Task: estimate the HSE06 result for TiMoSi [#62] (remark: doubtful: it includes the strain energy of another functional's geometry).
Answer: heat of formation -0.70 eV atom⁻¹

Q: What does HSE06 give for Fr4TlBr5 [#79] (remark: doubtful: it includes the strain energy of another functional's geometry)?
A: The heat of formation is -1.70 eV atom⁻¹.

Task: estimate the TM result for MgTi2C [#166] (remark: doubtful: it includes the strain energy of another functional's geometry).
Answer: heat of formation -0.53 eV atom⁻¹

Q: What does r2SCAN give for Ti2V4MoWSi4 [#8]?
A: The heat of formation is -0.26 eV atom⁻¹.

Q: What does r2SCAN give for NiTi2O5 [#63]?
A: The heat of formation is -2.76 eV atom⁻¹.

Task: estimate the r2SCAN+SOC result for BaCuBiSe3 [#11] (remark: doubtful: it includes the strain energy of another functional's geometry).
Answer: heat of formation -0.98 eV atom⁻¹

Q: What does PBEsol give for Mg2ZnCd2HgTe6 [#8]?
A: The heat of formation is -0.48 eV atom⁻¹.

Task: estimate the OFR2 result for BeZn3S4 [#215].
Answer: heat of formation -0.95 eV atom⁻¹